r2SCAN run on Cu₆ZrSc (space group Pmm2, orthorhombic) finished: ωp = 4.07 eV, vF,rms = 4.41 ×10⁵ m/s, ρ·λ = 14.0 ×10⁻¹⁶ Ω m², minimum plasma energy ħω_p = 3.56 eV, ħω_p (max) = 4.79 eV, ρ0λ along the best axis = 10.4 ×10⁻¹⁶ Ω m²
r2SCAN run on Hf₂GeP (space group P6₃/mmc, hexagonal) finished: ωp = 3.86 eV, vF,rms = 4.48 ×10⁵ m/s, ρ·λ = 15.3 ×10⁻¹⁶ Ω m², minimum plasma energy ħω_p = 2.83 eV, ħω_p (max) = 4.29 eV, ρ0λ along the best axis = 12.3 ×10⁻¹⁶ Ω m²
r2SCAN run on Ho2Zn17 (space group P63/mmc) finished: ωp = 4.06 eV, vF,rms = 6.48 ×10⁵ m/s, ρ·λ = 20.9 ×10⁻¹⁶ Ω m², minimum plasma energy ħω_p = 3.98 eV, ħω_p (max) = 4.20 eV, ρ0λ along the best axis = 19.7 ×10⁻¹⁶ Ω m²
r2SCAN run on Ga₂Ni₆Pr₃ (space group Im3̄m, cubic) finished: ωp = 1.91 eV, vF,rms = 1.83 ×10⁵ m/s, ρ·λ = 27.9 ×10⁻¹⁶ Ω m², spin polarization P of the electric current = 16 %
r2SCAN run on WTa₄ (space group I4/m, tetragonal) finished: ωp = 6.48 eV, vF,rms = 5.30 ×10⁵ m/s, ρ·λ = 6.47 ×10⁻¹⁶ Ω m², minimum plasma energy ħω_p = 5.94 eV, ħω_p (max) = 7.44 eV, ρ0λ along the best axis = 4.81 ×10⁻¹⁶ Ω m²
r2SCAN run on FeCoN₂ (space group R3m, rhombohedral) finished: ωp = 2.66 eV, vF,rms = 2.32 ×10⁵ m/s, ρ·λ = 17.3 ×10⁻¹⁶ Ω m², minimum plasma energy ħω_p = 2.57 eV, ħω_p (max) = 2.83 eV, ρ0λ along the best axis = 14.9 ×10⁻¹⁶ Ω m²
r2SCAN run on RhFeHfSc (space group P4mm, tetragonal) finished: ωp = 3.25 eV, vF,rms = 4.85 ×10⁵ m/s, ρ·λ = 23.9 ×10⁻¹⁶ Ω m², minimum plasma energy ħω_p = 2.96 eV, ħω_p (max) = 3.78 eV, ρ0λ along the best axis = 18.7 ×10⁻¹⁶ Ω m²
r2SCAN run on OsTi₄Hf (space group C2/m, monoclinic) finished: ωp = 2.57 eV, vF,rms = 2.39 ×10⁵ m/s, ρ·λ = 20.2 ×10⁻¹⁶ Ω m², minimum plasma energy ħω_p = 2.40 eV, ħω_p (max) = 2.74 eV, ρ0λ along the best axis = 17.8 ×10⁻¹⁶ Ω m²